First-principles data

Within transition-state theory on rev-vdW-DF2//r2SCAN+rVV10 (no better than guessing on published processes), the initial uptake of tetrakis(ethylmethylamido)hafnium after the inhibitor (dimethylamino)trimethylsilane (100 Pa; a full layer wherever it stays) on W(110) (bare) against a-Si3N4 terminated by NH2 at 4.3 per nm² and NH at 4.3 per nm² (at 10 Pa precursor) (remark: this method missed its lab check on sticking probabilities; first steps on ideal surfaces, not a film's selectivity; one patch of a glass that a learned potential made; the slab has a lower form; this approach missed its lab check on selectivity; uptake on W(110) may be too high) is found to have a log10 of the uptake rate ratio of W(110) to Si3N4 at 150 °C of -16.7, a log10 of the uptake rate ratio of W(110) to Si3N4 at 250 °C of -14.0 and a log10 of the uptake rate ratio of W(110) to Si3N4 at 350 °C of -12.1.